Computed values

At the r²SCAN+rVV10 level, the band of the torsion of OH bonded to Si (one mode per cell) at the reacting site after the step Ge-O-H* + Hf(NMe2)4 → Ge-O-Hf(NMe2)3* + HNMe2 (earlier: GeCl4 binds at O-H and loses Cl as HCl, then H2O replaces the grafted group's Cl with OH, releasing HCl (three times)) on α-cristobalite SiO2(101) with 4.9 single silanols per nm² (1.6 nm² cell) (remark: such values missed their lab check in r2SCAN+rVV10; the product may have lower forms) shows a wave number (harmonic) of 848 1/cm.

At the hybrid DFT (HSE06) level, Ba on Hf's site next to Ta on Hf's site in monoclinic HfO2 (space group P21/c) (charge -2, spin 1/2, about C1 symmetry, nucleus: O with 1 Ta at 2.06 Å and 2 Hf at 2.08 to 2.14 Å, 2.06 Å from the atom with the most spin) shows an isotropic hyperfine interaction with the oxygen-17 nucleus of 3.70 MHz, an A$_{dip}$(¹⁷O) (A∥ = A$_{iso}$ + 2A_dip) of -3.51 MHz, an oxygen-17 quadrupole coupling constant (QCC) of 2.06 MHz, an asymmetry parameter of the electric-field-gradient (EFG) tensor of 0.83, a N↑ − N↓ in the atom's Voronoi cell of 0.037 electrons and a net p-electron spin within the atom's projector augmented-wave sphere of 0.004 electrons.